First-principles data

amorphous sp²-bonded BN; r2SCAN on r2SCAN+rVV10 cells (remark: the glass is a bond-switching model); static dielectric constant: 5.74; electronic dielectric constant: 3.69
the reaction cyclo[CH(SiH3)CHCHCHCH]* → (Cp)* + SiH3* on Si-terminated TiSi(210) (axes b < c < a); r2SCAN+rVV10//rev-vdW-DF2 (remark: the same calculation in rev-vdW-DF2 missed its lab check); reaction barrier measured from the adsorbed reactant: 0.46 eV; transition-state energy relative to the gas-phase reactant: -1.31 eV
gaseous MoCl(CO)2, name: dicarbonylchloromolybdenum; B2GP-PLYP-D3(BJ)//ωB97X-D3(BJ) (remark: not checked against measurements); vertical photodetachment energy of the anion: 3.08 eV
SiBr* on Si-terminated NbSi2(10-12); r2SCAN+rVV10//rev-vdW-DF2 (remark: the same calculation in rev-vdW-DF2 missed its lab check); formation energy E_f with respect to gaseous SiH4, HBr and H2: -1.74 eV
clean W(110), reaction Ru(tmm)(CO)3 → C7H5O3Ru* + H* (by C-H scission; Ru(tmm)(CO)3 = tricarbonyl(trimethylenemethane)ruthenium) at a full inhibitor layer of acetic acid (bound by AcOH → C2H3O2* + ½ H2; 7.4 per nm²), less one molecule per cell,, 1.48 nm² cell; r2SCAN+rVV10 (remark: not checked against measurements; a lower path may exist); transition-state energy relative to the separated reactants: 2.72 eV; activation energy Ea referenced to the adsorbed state: 3.06 eV; transition-state destabilization by the inhibitor (positive if raised), inhibited minus uninhibited surface at their respective best sites: 8.50 eV
amorphous InGaZnO4 of low density (4.75 g/cm³), Ga atom (bonded to 4 O; 3.27 Å from the defect) at an O vacancy (charge 0; the missing O was bonded to 1 In and 2 Ga; nearest metals In at 1.6 Å, Ga at 1.6 Å, Ga at 2.5 Å, Ga at 3.3 Å and Ga at 3.6 Å); r2SCAN (remark: such values missed their lab check; a learned potential made the glass; includes a lasting rearrangement of the glass); C_Q (e²qQ/h) of ⁷¹Ga: 9.9 MHz; quadrupolar asymmetry parameter ηQ: 0.46
the reaction Cu(CH3CH(CH2)CH3)* → Cu* + CH3CH(CH2)CH3* on Al-terminated θ-CuAl2(001); optB88-vdW//rev-vdW-DF2 (remark: this method puts whole depositions too far uphill; the surface itself rearranges); reaction energy with each species adsorbed separately: -0.14 eV
freestanding corundum-type Al2O3 (α phase, R-3c) nanosheet with (11-20) faces and a thickness of 2 cation layers, indexed on a 4.8 × 4.8 × 13.0 Å cell, bare; r2SCAN+rVV10 (remark: not checked against measurements; it may have no barrier to the lower form; only metastable; the k-mesh can miss a band edge); χ (bulk CBM, two-surface average): 1.23 eV
PtSi [Pnma], free-standing 0.6 nm thick (001) film, 8 atomic layers, both faces Si-terminated and cut 0.66 Å above the next Pt layer; PBEsol on rescaled r2SCAN geometries; N(EF): 0.460 states/(eV atom)
AlMe3 adsorbed on hydroxylated monoclinic HfO2(-111), with 2.3 terminal OH and 2.3 bridging OH per nm², coverage 0.76 per nm², intact; r2SCAN+rVV10; d_min(C_ads-Hf_surf): 2.42 angstrom; d_min(H_ads-Hf_surf): 2.27 angstrom; d_min(Al_ads-O_surf): 1.89 angstrom; largest change in d(Al–C) from the free to the adsorbed molecule: 0.236 angstrom; largest change in d(C–H) from the free to the adsorbed molecule: 0.014 angstrom
Cu(111) surface carrying 13.7 adsorbed nitrogen atoms per nm², with no termination before adsorption, reaction 1/2 N2(g) → N(surface), 0.66 nm² cell; rev-vdW-DF2//r2SCAN+rVV10 (remark: r2SCAN+rVV10 missed its lab check; a rebuilt layer, which a real surface needn't reach); mean reaction energy between zero coverage and this coverage: 1.10 eV; mean reaction energy between 9.1 nm⁻² and this coverage: 1.44 eV
Ta(C2H4)(CH3)3Cl* on Al-terminated Al3Ta(110); rev-vdW-DF2; net QTAIM charge on the adsorbate: -1.91 e; work function change upon adsorption at one adsorbate per 1.4 nm²: 0.21 eV; maximum harmonic vibrational wavenumber of the adsorbate: 3083 1/cm